Computed values

We ran a mean-field microkinetic model on RPBE//rev-vdW-DF2 (worse than guessing on published processes) on thermal ALD of Ru on Ru(10-11) from Ru(acac)2(CO)2, then CH3OH (doses: 10 Pa for 2 s then 100 Pa for 10 s, with 5 s purges, acac: acetylacetonate) (remark: this model missed its lab check; the precursor already loosens a ligand as it lands; the model has no sink for the precursor's carbon, so any that stays limits growth; no growth of Ru; that may be false, as this functional puts deposition too far uphill) and found that its net Ru growth per cycle at 100 °C is 0.00 atoms/nm², its net Ru growth per cycle at 200 °C is 0.00 atoms/nm², its net Ru growth per cycle at 300 °C is 0.00 atoms/nm² and its net Ru growth per cycle at 400 °C is 0.00 atoms/nm².